DFT results

GGA-PBEsol run on Al3NiRu(110) slab (No. 107), film 6.5 angstroms in thickness finished: surface energy = 1.78 J/m2
r²SCAN run on SrSe (No. 139), lanthanum dopant on a strontium site, (001)-oriented, in-plane biaxial strain of +3%, 1 of 16 sites doped (remark: doubtful) finished: net spin moment of the cell = 0.333 μB, largest spin moment on one atom = 0.038 μB